DFT results

- titanium (space group #194), O trapped at a vacancy, equilibrium vacancies, 1 bar H₂O + 1 bar H₂, compound formation excluded: PBEsol on rescaled r²SCAN geometries (remark: not checked against measurements; a site further from the vacancy may bind it more; beyond the dilute limit, so only a formal value) log10 of the oxygen solubility (atoms per host atom) at 100 °C 13.8, log10 of the oxygen solubility (atoms per host atom) at 400 °C 7.1, log10 of the oxygen solubility (atoms per host atom) at 800 °C 4.1
- elemental silver (space group #225), interstitial O, in 1 bar H₂O + 1 bar H₂, provided no compound precipitates: RPBE on rescaled r²SCAN geometries (remark: the same calculation in r2SCAN missed its lab check on heats of solution) log10 of the oxygen solubility (atoms per host atom) at 100 °C -38.0, log10 of the oxygen solubility (atoms per host atom) at 400 °C -21.8, log10 of the oxygen solubility (atoms per host atom) at 800 °C -14.2
- titanium disilicide (space group #70), interstitial O, p(O₂) = 1 bar, compound formation neglected: r²SCAN (remark: not checked against measurements; beyond the dilute limit, so only a formal value) log10 of the oxygen solubility (atoms per host atom) at 100 °C 9.3, log10 of the oxygen solubility (atoms per host atom) at 400 °C 3.1, log10 of the oxygen solubility (atoms per host atom) at 800 °C 0.4
- vanadium (space group #229), interstitial O, p(O₂) = 1 bar, compound formation neglected: r²SCAN (remark: this method missed its lab check on heats of solution; run without spin, though r2SCAN would give the crystal moments; beyond the dilute limit, so only a formal value) log10 of the oxygen solubility (atoms per host atom) at 100 °C 60.1, log10 of the oxygen solubility (atoms per host atom) at 400 °C 31.4, log10 of the oxygen solubility (atoms per host atom) at 800 °C 18.1
- gold (space group #225), O trapped at a vacancy, vacancies in thermal equilibrium, O₂ partial pressure of 1 bar, neglecting compound formation: PBEsol on rescaled r²SCAN geometries (remark: not checked against measurements) log10 of the oxygen solubility (atoms per host atom) at 100 °C -21.8, log10 of the oxygen solubility (atoms per host atom) at 400 °C -13.6, log10 of the oxygen solubility (atoms per host atom) at 800 °C -9.7
- titanium diboride (space group #191), interstitial O, p(O₂) = 1 bar, compound formation neglected: PBEsol on rescaled r²SCAN geometries (remark: not checked against measurements) log10 of the oxygen solubility (atoms per host atom) at 100 °C -37.6, log10 of the oxygen solubility (atoms per host atom) at 400 °C -23.1, log10 of the oxygen solubility (atoms per host atom) at 800 °C -16.3
- osmium (space group #194), O trapped at a vacancy, equilibrium vacancies, 1 bar H₂O + 1 bar H₂, compound formation excluded: r²SCAN+rVV10 on rescaled r²SCAN geometries (remark: not checked against measurements) log10 of the oxygen solubility (atoms per host atom) at 100 °C -65.0, log10 of the oxygen solubility (atoms per host atom) at 400 °C -36.9, log10 of the oxygen solubility (atoms per host atom) at 800 °C -23.7
- molybdenum (space group #229), interstitial O, p(O₂) = 1 bar, compound formation neglected: PBEsol on rescaled r²SCAN geometries (remark: the same calculation in r2SCAN missed its lab check on heats of solution; beyond the dilute limit, so only a formal value) log10 of the oxygen solubility (atoms per host atom) at 100 °C 0.0, log10 of the oxygen solubility (atoms per host atom) at 400 °C -1.4